First-principles data

N_Si + H near the Si3N4/Si(001) interface, z = 2.1 Å into Si, with z = 0 at interface 1 by r2SCAN (remark: one site in one model; includes a wider rearrangement of the stack; not checked against measurements) -> passivation reaction energy referenced to molecular H2 (EF at Si mid-gap, negative = exothermic) -1.16 eV
oxygen-doped InSb (F-43m) with a dopant concentration of 9.0×10²⁰ atoms/cm³ (6.25% of the antimony replaced), periodic dopant array, charge state q = 0, cell fixed to the undoped r2SCAN+rVV10 lattice, no SOC by TASK on r2SCAN geometries (remark: not checked against measurements) -> computed Eg (undoped host) 0.421 eV
α-AlF3(01-12) at the hexacoordinated surface site, ligand transfer F* + Ga(NMe2)3 → NMe2* + GaF(NMe2)2, which hands NMe2 to a top Al atom (originally bonded to 6 F), simulation cell with a 1.92 nm² cross-section parallel to the surface by HSE06-D3(BJ)//r2SCAN+rVV10 (remark: not checked against measurements) -> initial-state adsorption energy E_ads (negative values indicate binding) -3.15 eV, reaction energy from the separated reactants to the separated products 0.59 eV, reaction energy before product desorption, relative to the separated reactants -2.04 eV, energy change on desorption of the gaseous product 2.63 eV, energy change of reaction at infinite separation of reactants and products, using the lowest-energy form of the surface found 0.45 eV
Fe at the Ru(0001)/TiN(111) coincidence interface with Ti-terminated TiN, on the most open Ru position, 1 solute per 1.01 nm², 16:13 surface-cell ratio, 13.9° in-plane rotation, TiN under 0.3% and 0.3% strain by r2SCAN (remark: not checked against measurements; an idealized interface, with no sites tried inside the TiN) -> segregation energy ΔE_seg from a bulk Ru substitutional site (negative if bound) -0.15 eV
reaction Rh(C2H4)2(acac)* → Rh(C2H4)(acac)* + C2H4* on Rh(111) precovered with 6.4 CH3 per nm², 1.57 nm² cell, acac: acetylacetonate by rev-vdW-DF2 (remark: this method missed its lab check on clean surfaces' barriers; a lower path may have been missed; DFT didn't follow the whole path) -> activation barrier relative to the adsorbed reactant 1.34 eV, ETS relative to the gas-phase reactant 0.44 eV
isolated Zn(ads) at step B (triangular microfacet) of Au(111) by transition-state theory on PBEsol with r2SCAN+rVV10's prefactor (remark: the same calculation in r2SCAN+rVV10 missed its lab check on barriers; the prefactor is assumed, and may be tenfold off) -> step-edge exchange rate per path for adatom descent at 25 °C 2.2e+09 s⁻¹, step-edge exchange rate per path for adatom descent at 100 °C 8.6e+09 s⁻¹, step-edge exchange rate per path for adatom descent at 250 °C 4.1e+10 s⁻¹
hydroxylated α-cristobalite SiO2(101) (single silanols, 4.9 OH/nm²), band of the torsion of OH bonded to Zr (one mode per cell) at the reacting site after the step Zr-O-H* + Hf(NMe2)4 → Zr-O-Hf(NMe2)3* + HNMe2 (earlier: ZrCl4 binds at O-H and loses Cl as HCl, then H2O replaces the grafted group's Cl with OH, releasing HCl (three times)), cell covering 1.6 square nanometres by r2SCAN+rVV10 (remark: the product may have lower forms; less sure, as it couples to atoms that were held) -> fraction of the band's vibrational character from the assigned motion 46 %
pristine rutile GeO2(110), reaction Ge(acac)2* + Hacac(g) → Ge(acac)3* + H* (on O) at a top Ge atom (originally bonded to 5 O), simulation cell with a 1.43 nm² cross-section parallel to the surface by r2SCAN+rVV10 (remark: not checked against measurements; a state may be metastable; crowded by its periodic images; sensitive to the slab's thickness) -> reaction energy of ligand uptake -1.61 eV
hafnium orthosilicate in I41/amd, complex of the hydrogen interstitial and aluminum incorporated on the silicon sublattice, lowest-energy structure taken separately for each charge by HSEsol (remark: not checked against measurements) -> algebraically smallest eigenvalue of Pij, the elastic dipole tensor, in the 0 charge state (positive if the crystal expands) 4.0 eV, intermediate principal elastic dipole component, charge 0 (sign convention: positive = expansive) 9.1 eV, P1 in the 0 charge state (elastic dipole principal values ordered P1 ≥ P2 ≥ P3, positive for dilatation of the crystal) 12.8 eV
bare Si(111), with adatoms and rest atoms (2×2), surface Si atom (bonded to 2 Si, and to O of the adsorbate; 0.3 Å above the adsorbate-free surface's top heavy atom) beside reacted MoO2Cl2 (split into ClMoO2 (on Si) and Cl (on Si)), coverage 0.65 per nm² by r2SCAN ΔSCF on r2SCAN+rVV10 geometries (remark: its lab check passed, but had no case like this; the real surface's full reconstruction is left out; other products may be lower; less sure, as electrons probably drifted into a level that the hole pulls down) -> Si 2p3/2 binding energy (referenced to the vacuum level of the adsorbate-free surface, calibrated to one measured line) 104.89 eV, Si 2p3/2 chemical shift referenced to the substrate's own Si 2p3/2 line 0.82 eV, relaxation contribution to the Si 2p3/2 chemical shift with respect to the substrate peak 0.06 eV
CH3OH* + O* → CH3O* + OH* on Ru(0001) predosed to 9.8 O per nm², 1.02 nm² of surface per periodic cell by harmonic transition-state theory on rev-vdW-DF2 (remark: this method missed its lab check on clean surfaces' barriers) -> lg(kf/s⁻¹) at 200 °C, site-normalised, unit coverages 9.9, lg(kf/s⁻¹) at 300 °C, site-normalised, unit coverages 10.4, lg(kf/s⁻¹) at 400 °C, site-normalised, unit coverages 10.7, log10 of the reverse rate constant in s⁻¹ at 300 °C, per site at unit coverages 11.9
CH2C(O)CHC(CH2)O* on Al/Ru-terminated RuAl(110) by r2SCAN+rVV10//rev-vdW-DF2 (remark: the same calculation in rev-vdW-DF2 missed its lab check; the slab's lower magnetic state isn't used) -> ΔE_form with CH4, H2O and H2 gases as the energy reference 4.88 eV
corundum (aluminium oxide), complex of the hydrogen interstitial and gallium incorporated on the aluminum sublattice, spin state with total moment 1 μB for defect charge 0 and 0 μB for defect charge -1 by r2SCAN (remark: one charge is never the lowest (negative U); such energies were too low in their lab check) -> photon energy of vertical emission on electron capture at charge 0, if radiative 1.15 eV, vertical excitation energy from the defect level to the CBM, initial charge state -1 5.37 eV, Eem for hole capture at q = -1 (vertical, if radiative) 1.78 eV, Franck-Condon photoionization energy for hole release from charge 0 6.00 eV
bare AlN (10-10) substrate, N atom (in C2H6N; bonded to 2 C, and to Al of the surface) of the adsorbed product of the step Ti(NMe2)4 → Ti(NMe2)3* + NMe2*, adsorbed at an areal density of 1.08/nm² by HSE06 ΔSCF on r2SCAN+rVV10 geometries (remark: its lab check passed, but had no case like this; the product may have lower forms) -> N 1s binding energy (referenced to the vacuum level of the adsorbate-free surface, calibrated to one measured line) 402.50 eV, N 1s chemical shift referenced to the substrate's own N 1s line 1.38 eV
vacancy-compensated Lu-doped Pca2₁ ZrO2, Lu on 6.25% of cation sites and vacancies on 1.56% of O sites, (001) film, biaxial strain ε = -2%, one Zr30Lu2O63 quasirandom cell, lowest-lying unconstrained +P to −P path found, 32 f.u. by PBEsol (remark: not checked against measurements) -> ΔEsw (switching barrier) 23.6 meV per formula unit
dititanium nitride in P42/mnm, B bound to the N vacancy, B coordinated by 6 Ti, vacancy formation energy included, B from B2H6 releasing H2, removed N referenced to elemental N by RPBE on rescaled r2SCAN geometries (remark: not checked against measurements) -> solution energy E_sol excluding zero-point energy 2.62 eV, ΔE_sol (with r2SCAN ZPE correction) 2.30 eV